Within vdW-DF3-opt1, Rh8Al7Sb (Fd-3m) (far pair) is found to have a DOS within ~0.4 eV of EF of 0.546 states/eV per atom.
Within HSE06+D3(BJ), Hf3TaS2Te5Se (Pm) is found to have a DOS within ~0.4 eV of EF of 0.288 states/eV per atom and a ΔH_mix relative to Hf3TaS2Se6 (P2/m) and Hf3TaS2Te6 (P2/m) of 9.948 meV per atom.
Within optPBE-vdW, the point defect Nb(Sc) in ScCo4Sb2 (P4_2/mnm) (1/4 substitution) is found to have a DOS within ~0.4 eV of EF of 1.262 states/eV per atom, a spin polarisation of the electronic states near the Fermi level of -40.20 %, a net spin magnetization integrated over the cell of 14.7 μB and a highest spin magnetic moment among all atomic sites of 1.063 μB.
Within rVV10, the point defect Sb(Se) (site 2 of 3) in PdNb2Se6 (C2/m) (1/30 substitution) is found to have a DOS within ~0.4 eV of EF of 0.294 states/eV per atom.
Within r2SCAN+SOC, the point defect V(Al)^× (next to 12 Ag) in Ag8Al3 (C2/m) (supercell size: 33 atoms) is found to have a DOS within ~0.4 eV of EF of 0.274 states/eV per atom.
Ba2ZnHg3Al2Ge2 (C2) was studied in BLYP, where its DOS within ~0.4 eV of EF equals 0.314 states/eV per atom.
Within LDA (VWN), the point defect V(Ti)^× (site 3 of 3) in TiCu2Al (P4mm) (supercell size: 48 atoms) is found to have a DOS within ~0.4 eV of EF of 0.577 states/eV per atom.
Within optPBE-vdW, B substituting for C (next to 5 Ti and 1 Zr) in TiZrCN (P4mm) (1 in 8) is found to have a DOS within ~0.4 eV of EF of 0.270 states/eV per atom.